Simulation summary

Calculations on GdZnAsO (space group P4/nmm, #129) with r²SCAN yield a per-atom electron population of the occupied Gd(5d) states of 1.4, a DOS-weighted average of E − E_VBM over occupied Gd 5d states of -4.44 eV, a per-atom electron population of the occupied Gd(4f) states of 7.1, a DOS-weighted average of E − E_VBM over occupied Gd 4f states of -4.90 eV, a per-atom electron population of the occupied Zn(3d) states of 10 and a DOS-weighted average of E − E_VBM over occupied Zn 3d states of -7.51 eV. With r2SCAN+U, we obtain for Sr2NpTiO6 (space group C2/m, #12) a per-atom electron population of the occupied O(2p) states of 5.0 and a DOS-weighted average of E − E_VBM over occupied O 2p states of -3.31 eV. With r2SCAN+rVV10, we obtain for C12H38CuN16O12 (space group P-1) a per-atom electron population of the occupied Cu(3d) states of 9.3, a DOS-weighted average of E − E_VBM over occupied Cu 3d states of -2.96 eV, a per-atom electron population of the occupied C(2p) states of 2.3, a DOS-weighted average of E − E_VBM over occupied C 2p states of -6.39 eV, a per-atom electron population of the occupied O(2p) states of 4.5 and a DOS-weighted average of E − E_VBM over occupied O 2p states of -5.11 eV. Calculations on Sc5Pd2Bi (space group I4/mcm, #140) with r²SCAN yield a per-atom electron population of the occupied Sc(3d) states of 1.8, a barycentre of the filled part of the Sc 3d band referenced to the Fermi energy of -1.69 eV, a per-atom electron population of the occupied Pd(4d) states of 9.3, a barycentre of the filled part of the Pd 4d band referenced to the Fermi energy of -3.81 eV, a per-atom electron population of the occupied Bi(6s) states of 1.7 and a barycentre of the filled part of the Bi 6s band referenced to the Fermi energy of -11.71 eV. Calculations on HfCoPdGa (space group F-43m) with r²SCAN yield a per-atom electron population of the occupied Ga(4s) states of 1.1, a barycentre of the filled part of the Ga 4s band referenced to the Fermi energy of -7.46 eV, a per-atom electron population of the occupied Ga(4p) states of 2.6 and a barycentre of the filled part of the Ga 4p band referenced to the Fermi energy of -3.51 eV. With r²SCAN, we obtain for AgGa3Al2 (space group C2/m, #12) a per-atom electron population of the occupied Ag(4d) states of 9.7, a barycentre of the filled part of the Ag 4d band referenced to the Fermi energy of -5.61 eV, a per-atom electron population of the occupied Ga(4s) states of 1.2, a barycentre of the filled part of the Ga 4s band referenced to the Fermi energy of -5.66 eV, a per-atom electron population of the occupied Ga(4p) states of 2.0 and a barycentre of the filled part of the Ga 4p band referenced to the Fermi energy of -4.24 eV. Calculations on Y2WO3(SeO3)3 (space group P-1) with r²SCAN yield a per-atom electron population of the occupied Y(4d) states of 1.1, a DOS-weighted average of E − E_VBM over occupied Y 4d states of -3.41 eV, a per-atom electron population of the occupied W(5d) states of 3.1, a DOS-weighted average of E − E_VBM over occupied W 5d states of -4.14 eV, a per-atom electron population of the occupied Se(4p) states of 2.1 and a DOS-weighted average of E − E_VBM over occupied Se 4p states of -4.84 eV. Calculations on Ta2Co2Au (space group P4/mbm, #127) with r²SCAN yield a per-atom electron population of the occupied Ta(5d) states of 4.1, a barycentre of the filled part of the Ta 5d band referenced to the Fermi energy of -2.95 eV, a per-atom electron population of the occupied Co(3d) states of 7.8, a barycentre of the filled part of the Co 3d band referenced to the Fermi energy of -2.37 eV, a per-atom electron population of the occupied Au(5d) states of 9.5 and a barycentre of the filled part of the Au 5d band referenced to the Fermi energy of -5.43 eV. Calculations on Sr2Ca3Sb4 (space group P21/c, #14) with r2SCAN+rVV10 yield a per-atom electron population of the occupied Sb(5s) states of 1.8, a DOS-weighted average of E − E_VBM over occupied Sb 5s states of -8.70 eV, a per-atom electron population of the occupied Sb(5p) states of 4.7 and a DOS-weighted average of E − E_VBM over occupied Sb 5p states of -1.85 eV. With r2SCAN+rVV10, we obtain for RhIn6Sb2 (space group P-62m, #189) a per-atom electron population of the occupied Sb(5s) states of 1.6, a barycentre of the filled part of the Sb 5s band referenced to the Fermi energy of -9.12 eV, a per-atom electron population of the occupied Sb(5p) states of 3.3 and a barycentre of the filled part of the Sb 5p band referenced to the Fermi energy of -3.13 eV. With r²SCAN, we obtain for Fe2Co3Ir2 (space group C2/m, #12) a per-atom electron population of the occupied Fe(3d) states of 6.6, a barycentre of the filled part of the Fe 3d band referenced to the Fermi energy of -3.06 eV, a per-atom electron population of the occupied Co(3d) states of 7.7, a barycentre of the filled part of the Co 3d band referenced to the Fermi energy of -2.71 eV, a per-atom electron population of the occupied Ir(5d) states of 8.0 and a barycentre of the filled part of the Ir 5d band referenced to the Fermi energy of -3.57 eV. Calculations on LaRu2P (space group Cmcm, #63) with r²SCAN yield a per-atom electron population of the occupied P(3p) states of 3.4 and a barycentre of the filled part of the P 3p band referenced to the Fermi energy of -4.87 eV. With r²SCAN, we obtain for RbCd(CO3)F (space group P-6m2, #187) a per-atom electron population of the occupied Rb(4p) states of 6.0, a DOS-weighted average of E − E_VBM over occupied Rb 4p states of -8.50 eV, a per-atom electron population of the occupied Cd(4d) states of 10, a DOS-weighted average of E − E_VBM over occupied Cd 4d states of -6.82 eV, a per-atom electron population of the occupied C(2p) states of 1.4 and a DOS-weighted average of E − E_VBM over occupied C 2p states of -5.59 eV. Calculations on Ti7Sn3O20 (space group Cmmm, #65) with r²SCAN yield a per-atom electron population of the occupied O(2p) states of 4.9 and a DOS-weighted average of E − E_VBM over occupied O 2p states of -2.76 eV. Calculations on orthorhombic lanthanum indate with r²SCAN yield a per-atom electron population of the occupied La(5d) states of 1.1, a DOS-weighted average of E − E_VBM over occupied La 5d states of -2.12 eV, a per-atom electron population of the occupied La(4f) states of 0.2, a DOS-weighted average of E − E_VBM over occupied La 4f states of -1.32 eV, a per-atom electron population of the occupied In(5s) states of 0.5 and a DOS-weighted average of E − E_VBM over occupied In 5s states of -4.70 eV. With r²SCAN, we obtain for LaMn6Sn4Ge2 (space group P6/mmm, #191) a per-atom electron population of the occupied La(5d) states of 2.6, a barycentre of the filled part of the La 5d band referenced to the Fermi energy of -2.80 eV, a per-atom electron population of the occupied La(4f) states of 0.2, a barycentre of the filled part of the La 4f band referenced to the Fermi energy of -1.85 eV, a per-atom electron population of the occupied Mn(3d) states of 5.6 and a barycentre of the filled part of the Mn 3d band referenced to the Fermi energy of -3.13 eV. With r2SCAN+U, we obtain for Ba8V7O22 (space group C2/m, #12) a per-atom electron population of the occupied Ba(5p) states of 5.9, a DOS-weighted average of E − E_VBM over occupied Ba 5p states of -12.98 eV, a per-atom electron population of the occupied V(3d) states of 3.0, a DOS-weighted average of E − E_VBM over occupied V 3d states of -4.44 eV, a per-atom electron population of the occupied O(2p) states of 5.0 and a DOS-weighted average of E − E_VBM over occupied O 2p states of -4.53 eV. With r²SCAN, we obtain for Sr5Mg4Al (space group P4/mmm) a per-atom electron population of the occupied Al(3p) states of 2.9 and a barycentre of the filled part of the Al 3p band referenced to the Fermi energy of -1.04 eV. Calculations on Fe2CrSe4 (space group Cm) with r²SCAN yield a per-atom electron population of the occupied Fe(3d) states of 6.3, a DOS-weighted average of E − E_VBM over occupied Fe 3d states of -3.84 eV, a per-atom electron population of the occupied Cr(3d) states of 4.8, a DOS-weighted average of E − E_VBM over occupied Cr 3d states of -2.44 eV, a per-atom electron population of the occupied Se(4p) states of 4.7 and a DOS-weighted average of E − E_VBM over occupied Se 4p states of -3.31 eV. Calculations on SrAu3Ga4 (space group P4/mmm) with r²SCAN yield a per-atom electron population of the occupied Au(5d) states of 9.6, a barycentre of the filled part of the Au 5d band referenced to the Fermi energy of -5.26 eV, a per-atom electron population of the occupied Ga(4s) states of 1.3, a barycentre of the filled part of the Ga 4s band referenced to the Fermi energy of -6.19 eV, a per-atom electron population of the occupied Ga(4p) states of 2.2 and a barycentre of the filled part of the Ga 4p band referenced to the Fermi energy of -3.67 eV. Calculations on ferrous sulfite (space group R-3, #148) with r2SCAN+U yield a per-atom electron population of the occupied Fe(3d) states of 6.2, a DOS-weighted average of E − E_VBM over occupied Fe 3d states of -3.26 eV, a per-atom electron population of the occupied S(3p) states of 2.1, a DOS-weighted average of E − E_VBM over occupied S 3p states of -6.05 eV, a per-atom electron population of the occupied O(2p) states of 5.0 and a DOS-weighted average of E − E_VBM over occupied O 2p states of -4.59 eV. With r²SCAN, we obtain for MgSn4 (space group I4/mmm, #139) a per-atom electron population of the occupied Sn(5s) states of 1.5, a barycentre of the filled part of the Sn 5s band referenced to the Fermi energy of -7.21 eV, a per-atom electron population of the occupied Sn(5p) states of 2.8 and a barycentre of the filled part of the Sn 5p band referenced to the Fermi energy of -2.81 eV. With r²SCAN, we obtain for ZnGa3Al3 (space group P63/m, #176) a per-atom electron population of the occupied Zn(3d) states of 9.9, a barycentre of the filled part of the Zn 3d band referenced to the Fermi energy of -7.86 eV, a per-atom electron population of the occupied Ga(4s) states of 1.2, a barycentre of the filled part of the Ga 4s band referenced to the Fermi energy of -5.46 eV, a per-atom electron population of the occupied Ga(4p) states of 2.0 and a barycentre of the filled part of the Ga 4p band referenced to the Fermi energy of -4.56 eV. Calculations on MoMnGaC (space group P-6m2) with r²SCAN yield a per-atom electron population of the occupied Ga(4p) states of 2.2, a barycentre of the filled part of the Ga 4p band referenced to the Fermi energy of -3.91 eV, a per-atom electron population of the occupied C(2p) states of 3.2 and a barycentre of the filled part of the C 2p band referenced to the Fermi energy of -5.59 eV.